crystal  space group  case  functional  volume strain εV under 21% applied shear strain [%]  volume strain εV under 24.5% applied shear strain [%]  volume strain εV under 28% applied shear strain [%]  volume strain εV under 31.5% applied shear strain [%]  volume strain εV under 35% applied shear strain [%]
HfB2  P6/mmm, No. 191  AlB2-type, (0001)[2-1-10] shear, other stress components relaxed  r²SCAN  4.9  6.3  7.9  9.4  11.0